Simulation summary

With r2SCAN meta-GGA, we obtain for TiNb$_3$Mo$_5$ [Imm2, no. 44] a Ti–neighbour distance averaged over the 14 closest atoms of 2.972 Å. With r2SCAN meta-GGA, we obtain for Hf$_3$Zr$_2$TiAg$_6$ [Cmm2, no. 35] a Ti–neighbour distance averaged over the 14 closest atoms of 3.126 Å. With r2SCAN meta-GGA, we obtain for TaTi$_3$Mo$_5$ [Cm, no. 8] a Ti–neighbour distance averaged over the 14 closest atoms of 2.950 Å and a Ta–neighbour distance averaged over the 14 closest atoms of 2.954 Å.